DFT results

Compound; Theory; Remark; Result
Co-for-Mo substitution in a freestanding 2H-phase MoTe2 monolayer; r2SCAN+rVV10; not checked against measurements; zero-charge defect formation energy, elemental metal reservoirs hcp Co and bcc Mo 2.11 eV
Ge-for-Se substitution in a freestanding 2H-phase WSe2 monolayer; HSE; not checked against measurements; formation energy when neutral (from diamond-structure Ge and solid Se) 3.35 eV